Calculated properties

compound; symmetry; system; method; remark; result
BaSrBi2O6; P2_1; p-type conduction; r2SCAN+SOC; The undoped crystal's own electrons and holes change the coefficient by 10 μV/K or more up to 10¹⁸ per cm³ at 600 K and up to 10¹⁹ at 900 K, and the second set's often at heavier doping and lower temperature too. Those values, of which some even have their sign reversed, hang on the gap, and on giving electrons and holes the same relaxation time. r2SCAN usually makes a gap too narrow. HSE06 gives these bands a gap of 1.00 eV; "peak thermoelectric power factor per relaxation time at 300 K 21 ×10¹⁰ W/(m K² s); peak thermoelectric power factor per relaxation time at 600 K 43 ×10¹⁰ W/(m K² s); peak thermoelectric power factor per relaxation time at 900 K 56 ×10¹⁰ W/(m K² s)"
Mg2C3; Pnnm; p-type conduction; HSE06+SOC; -; "peak thermoelectric power factor per relaxation time at 300 K 12 ×10¹⁰ W/(m K² s); peak thermoelectric power factor per relaxation time at 600 K 34 ×10¹⁰ W/(m K² s); peak thermoelectric power factor per relaxation time at 900 K 62 ×10¹⁰ W/(m K² s)"
alpha-Zr(SO4)2; -; p-type conduction; r2SCAN+SOC; The holes are so heavy that they may hop rather than move in bands, which the calculation assumes; "peak thermoelectric power factor per relaxation time at 300 K 9.1 ×10¹⁰ W/(m K² s); peak thermoelectric power factor per relaxation time at 600 K 11 ×10¹⁰ W/(m K² s); peak thermoelectric power factor per relaxation time at 900 K 10 ×10¹⁰ W/(m K² s)"
NaMgH3; Pnma; p-type conduction; r2SCAN+SOC; -; "peak thermoelectric power factor per relaxation time at 300 K 13 ×10¹⁰ W/(m K² s); peak thermoelectric power factor per relaxation time at 600 K 38 ×10¹⁰ W/(m K² s); peak thermoelectric power factor per relaxation time at 900 K 58 ×10¹⁰ W/(m K² s)"
beta-KBiSe2; -; p-type conduction; HSE06+SOC; -; "peak thermoelectric power factor per relaxation time at 300 K 49 ×10¹⁰ W/(m K² s); peak thermoelectric power factor per relaxation time at 600 K 78 ×10¹⁰ W/(m K² s); peak thermoelectric power factor per relaxation time at 900 K 87 ×10¹⁰ W/(m K² s)"
Ag2Sc2ZrS6; P-31m; electrons; r2SCAN+SOC; The undoped crystal's own electrons and holes change the coefficient by 10 μV/K or more up to 10¹⁸ per cm³ at 900 K, and the second set's often at heavier doping and lower temperature too. Those values hang on the gap, and on giving electrons and holes the same relaxation time. r2SCAN usually makes a gap too narrow. HSE06 gives these bands a gap of 1.69 eV; "peak thermoelectric power factor per relaxation time at 300 K 13 ×10¹⁰ W/(m K² s); peak thermoelectric power factor per relaxation time at 600 K 34 ×10¹⁰ W/(m K² s); peak thermoelectric power factor per relaxation time at 900 K 56 ×10¹⁰ W/(m K² s)"
CuAlTe2; Pm; holes; r2SCAN+SOC; The undoped crystal's own electrons and holes change the coefficient by 10 μV/K or more up to 10¹⁸ per cm³ at 900 K, and the second set's often at heavier doping and lower temperature too. Those values hang on the gap, and on giving electrons and holes the same relaxation time. r2SCAN usually makes a gap too narrow. HSE06 gives these bands a gap of 1.30 eV; "largest ratio of power factor to scattering time at 300 K with a thermopower of at least 100 μV/K in magnitude 4.1 ×10¹⁰ W/(m K² s); largest ratio of power factor to scattering time at 600 K with a thermopower of at least 100 μV/K in magnitude 24 ×10¹⁰ W/(m K² s)"
CuAu-ordered InGaP2; P-4m2; electron transport; r2SCAN+SOC; -; "peak thermoelectric power factor per relaxation time at 300 K 6.6 ×10¹⁰ W/(m K² s); peak thermoelectric power factor per relaxation time at 600 K 34 ×10¹⁰ W/(m K² s); peak thermoelectric power factor per relaxation time at 900 K 83 ×10¹⁰ W/(m K² s)"
Bi3O3(AsO4); R3m; electron transport; HSE06+SOC; -; "peak thermoelectric power factor per relaxation time at 300 K 17 ×10¹⁰ W/(m K² s); peak thermoelectric power factor per relaxation time at 600 K 30 ×10¹⁰ W/(m K² s); peak thermoelectric power factor per relaxation time at 900 K 37 ×10¹⁰ W/(m K² s)"
Bi2Ge3O9; P63/m; holes; r2SCAN+SOC; -; "peak thermoelectric power factor per relaxation time at 300 K 5.4 ×10¹⁰ W/(m K² s); peak thermoelectric power factor per relaxation time at 600 K 14 ×10¹⁰ W/(m K² s); peak thermoelectric power factor per relaxation time at 900 K 20 ×10¹⁰ W/(m K² s)"
BaGaSnH; P3m1; p-type conduction; HSE06+SOC; -; "peak thermoelectric power factor per relaxation time at 300 K 3.1 ×10¹⁰ W/(m K² s); peak thermoelectric power factor per relaxation time at 600 K 11 ×10¹⁰ W/(m K² s); peak thermoelectric power factor per relaxation time at 900 K 27 ×10¹⁰ W/(m K² s)"
Ca2BN2Cl; Pnma; p-type conduction; HSE06+SOC; -; "peak thermoelectric power factor per relaxation time at 300 K 16 ×10¹⁰ W/(m K² s); peak thermoelectric power factor per relaxation time at 600 K 19 ×10¹⁰ W/(m K² s); peak thermoelectric power factor per relaxation time at 900 K 20 ×10¹⁰ W/(m K² s)"